GaVO3 (No. 63) by r²SCAN+U => mean phonon frequency (Ga) 253 cm-1, mean phonon frequency (V) 291 cm-1, mean phonon frequency (O) 486 cm-1
InTe (No. 160) by r²SCAN+rVV10 => mean phonon frequency (In) 112 cm-1, mean phonon frequency (Te) 102 cm-1
orthorhombic perovskite PrInO3 by r²SCAN => mean phonon frequency (Pr) 135 cm-1, mean phonon frequency (In) 183 cm-1, mean phonon frequency (O) 384 cm-1
CuMnHfSe4 (No. 74) by r²SCAN => mean phonon frequency 137 cm-1, Debye temperature of the mean phonon frequency 263 K, widest phonon gap 0 cm-1, zero point energy 25.5 meV/atom, isochoric specific heat at 298 K 0.273 J/(g K)